{"compound": "TiSi2(001) (Strukturbericht C54, clean surface)", "system": "W atom (bonded to 4 N, and to 2 Si of the surface) of intact adsorbed W(NtBu)2(NMe2)2, coverage 0.64 per nm²", "method": "r2SCAN ΔSCF on r2SCAN+rVV10 geometries", "remark": "not checked against measurements; the thin slab distorts; the surface is metastable, as it has a lower form; partly dissociated, with a bond stretched by over 18%; a bond of the surface opens; less sure for a transition metal in a compound", "core-level W 4f7/2 binding-energy shift (relative to W bonded to 4 N in gaseous W(NtBu)2(NMe2)2, after adding the adsorbate-free surface's work function) [eV]": -2.32, "initial-state part of the W 4f7/2 shift (relative to W bonded to 4 N in gaseous W(NtBu)2(NMe2)2, after adding the adsorbate-free surface's work function) [eV]": 0.18, "final-state (screening) part of the W 4f7/2 shift (relative to W bonded to 4 N in gaseous W(NtBu)2(NMe2)2, after adding the adsorbate-free surface's work function) [eV]": -2.50}